First-principles data

Q: What does HSE06@PBE give for CdZnTeSe in R3m (+2.4% shear strain between [1-100] and [0001])?
A: The calculated VBM–CBM gap is 1.5 eV.

Q: What does HSE give for an isolated sheet of MoTe4W?
A: The valence band maximum below the vacuum level is 5.1 eV.

Q: What does PW91 give for an isolated sheet of BP?
A: The valence band maximum below the vacuum level is 5.2 eV.

Task: estimate the GGA-PBE result for BC2N in P2221 (at 4 GPa).
Answer: lowest optical phonon frequency at Γ (imaginary shown as negative) 690.4 1/cm and relative permittivity εr (electronic contribution, averaged over directions) 5.635